{"compound": "cubic GaP", "space_group": "#216", "system": "S on P's site at the Ga core of the Lomer edge dislocation, Burgers vector 1/2⟨110⟩, line along ⟨110⟩, glide plane (001), core structure: 5/7 ring, one defect per 15.4 Å of line", "method": "DFT-r2SCAN", "remark": "the crystal between the cell's cores is strongly sheared", "nearest-neighbour distance of S in the bulk, charge state +1 [angstrom]": 2.45, "Löwdin atomic charge on S in the bulk (q = +1) [e]": -0.10}